Ba2P7Br [P21/m], neutral P vacancy (site 3 of 5), 40-atom cell, from the pure elements | SevenNet-l3i5 (machine-learned potential) | defect formation enthalpy ΔHf: 1.44 eV
Pt2RhY [#123], neutral Y self-interstitial (Y_{i}), pure-element reservoirs, 32-atom supercell | MACE-MPA-0 (machine-learned potential) (remark: doubtful: the cell, or its vacuum, may be too small for this result) | defect formation enthalpy ΔHf: 1.60 eV
Pt13Rh3 [#38], neutral Pt monovacancy (V_{Pt}) (site 2 of 7), Rh-rich case, periodic cell with 32 atoms | PBEsol | defect formation enthalpy ΔHf: 1.16 eV
GaMoNbTi [#99], neutral Nb on the Ti site (Nb_{Ti}), pure-element reservoirs, 32-atom supercell | r2SCAN+SOC (remark: doubtful: it includes the strain energy of another functional's geometry) | defect formation enthalpy ΔHf: 0.47 eV
HgSn3Pb2Te6 [#2], neutral Te monovacancy (V_{Te}) (next to 2 Hg, 1 Pb and 3 Sn), pure-element reservoirs, 36-atom supercell | PBEsol | defect formation enthalpy ΔHf: 0.75 eV
HfZrS2Se2 [P2/m], neutral Hf interstitial, 24-atom cell, from the pure elements | r2SCAN+rVV10 (remark: doubtful: it includes the strain energy of another functional's geometry) | defect formation enthalpy ΔHf: -1.49 eV
GaPd2Mn [#123], neutral Ga on the Pd site (Ga_{Pd}), pure-element reservoirs, 32-atom supercell | MACE-MPA-0 (machine-learned potential) | defect formation enthalpy ΔHf: 0.85 eV
NiBa4 [#43], neutral Ba monovacancy (V_{Ba}) (14-fold site), Ni-rich case, periodic cell with 30 atoms | r2SCAN+rVV10 (remark: doubtful: it includes the strain energy of another functional's geometry) | defect formation enthalpy ΔHf: 1.99 eV
Sn2Si5C6Ge [#1], neutral Si on the Sn site (Si_{Sn}) (next to 2 C), pure-element reservoirs, 28-atom supercell | PET-MAD-S 1.6 (machine-learned potential) | defect formation enthalpy ΔHf: -1.81 eV
Sn3Ge2Si3 [#156], neutral Si on the Sn site (Si_{Sn}) (site 2 of 3), pure-element reservoirs, 32-atom supercell | SevenNet-l3i5 (machine-learned potential) | defect formation enthalpy ΔHf: -0.14 eV
Al5Ni2RhRu2 [#99], neutral Ru monovacancy (V_{Ru}) (8-fold site), pure-element reservoirs, 40-atom supercell | r2SCAN-L (remark: doubtful: it includes the strain energy of another functional's geometry) | defect formation enthalpy ΔHf: 1.32 eV
Sn3Ge11Si2 [P3m1], neutral Sn-on-Ge antisite (site 3 of 11), 48-atom cell, from the pure elements | PET-OMat-S (machine-learned potential) | defect formation enthalpy ΔHf: 0.07 eV
Ga3AgPt4Ca2 [#115], neutral Pt monovacancy (V_{Pt}) (site 1 of 3), pure-element reservoirs, 30-atom supercell | r²SCAN | defect formation enthalpy ΔHf: 2.00 eV
V6SiC3 [#11], neutral vanadium on the Si site, pure-element reservoirs, 40-atom supercell | HSE06 (remark: doubtful: it includes the strain energy of another functional's geometry) | defect formation enthalpy ΔHf: 2.18 eV
SrNi6P2 [P4/mmm], neutral Ni vacancy (14-fold site), 36-atom cell, from the pure elements | SevenNet-0 (machine-learned potential) | defect formation enthalpy ΔHf: 1.23 eV
AuTi4SbN2 [#187], neutral Sb monovacancy (V_{Sb}), pure-element reservoirs, 32-atom supercell | r2SCAN+SOC (remark: doubtful: the cell, or its vacuum, may be too small for this result) | defect formation enthalpy ΔHf: 0.28 eV
Al2Pd8Hf [#71], neutral Al monovacancy (V_{Al}), pure-element reservoirs, 33-atom supercell | HSE06 (remark: doubtful: it includes the strain energy of another functional's geometry) | defect formation enthalpy ΔHf: 3.65 eV
Cu2In3 [P-3m1], neutral Cu vacancy, 30-atom cell, In-rich | PBEsol | defect formation enthalpy ΔHf: -0.09 eV
Sn3CuAu4 [#187], neutral Cu on the Sn site (Cu_{Sn}) (site 1 of 2), pure-element reservoirs, 32-atom supercell | PBEsol (remark: doubtful) | defect formation enthalpy ΔHf: 0.92 eV
Li2Cd2PSb [R3m], neutral Cd interstitial, 24-atom cell, from the pure elements | MS1 (remark: doubtful: it includes the strain energy of another functional's geometry) | defect formation enthalpy ΔHf: 2.01 eV
Al4Cu3AgLa2 [#115], neutral La on the Cu site (La_{Cu}) (4-fold site), pure-element reservoirs, 30-atom supercell | r2SCAN+SOC (remark: doubtful: it includes the strain energy of another functional's geometry) | defect formation enthalpy ΔHf: 1.19 eV
AlInPAs [#25], neutral Al monovacancy (V_{Al}) (next to 4 As), pure-element reservoirs, 32-atom supercell | SevenNet-l3i5 (machine-learned potential) | defect formation enthalpy ΔHf: 2.39 eV
Ti3SiO8 [Pm], neutral O vacancy (site 3 of 8), 24-atom cell, from the pure elements | r²SCAN (remark: doubtful: it includes the strain energy of another functional's geometry) | defect formation enthalpy ΔHf: 5.98 eV
Ta3Cu2 [I4/mmm], neutral Ta vacancy (9-fold site), 25-atom cell, Cu-rich | PBEsol | defect formation enthalpy ΔHf: 2.88 eV